DFT results

When SnMgO₂ (space group No. 99) (pressure: 2 GPa) is calculated with rev-vdW-DF2, the calculated direct band gap is 1.873 eV.

We ran WC on NbWMo2 (space group Cmm2) (+3% uniaxial strain along [100]) and found that its electronic DOS in a window of about ±0.2 eV centered on the Fermi energy is 0.511 states/eV per atom and its average Fermi velocity is 6.704 10⁵ m/s.

We ran DFT (PBEsol) on MoNbO₅ (space group No. 38) and found that its electronic DOS in a window of about ±0.2 eV centered on the Fermi energy is 0.276 states/eV per atom and its spin polarization near E_F is 23.86 %.

We ran SevenNet-l3i5+D3(BJ) (machine-learned potential) on ordered PbZr₀.₅Ti₀.₅O₃ (space group No. 38) and found that its ΔE_f is -2.42 eV atom⁻¹.

We ran SCAN on Hf3W3Si2C4 (space group P3m1) (on the lattice of Hf3W3Al2C4) and found that its electronic DOS in a window of about ±0.4 eV centered on the Fermi energy is 0.444 states/eV per atom.

When ordered SrHf₀.₅Ti₀.₅O₃ (space group No. 38) is calculated with DFT (r2SCAN) (remark: doubtful: it includes the strain energy of another functional's geometry), the ΔE_f is -3.58 eV atom⁻¹.

When a 2D form of SiP is calculated with LAK, the IP is 6.07 eV.

We ran rev-vdW-DF2 on CrWTe₄ (space group No. 187) ((0001) plane strained biaxially by +2.4%) and found that its relative change in the (0001) interplanar spacing is -2.595 %.

When tetragonal BiOBr is calculated with DFT-LDA, the directional harmonic mean hole mass ⟨1/m_h*⟩⁻¹ is 0.884 m_e.

When Be₂CsBO₃F₂ (space group No. 155) is calculated with DFT (PBE), the ε_s is 5.3.

We ran DFT (PBEsol) on BiP (space group No. 160) (remark: without LO-TO splitting) and found that its highest optical phonon frequency at Γ is 200 cm^-1.

When Ba₃NAs (space group No. 221) (+1% strain applied along the [111] axis) is calculated with PBE0, the calculated bandgap energy is 0.87 eV.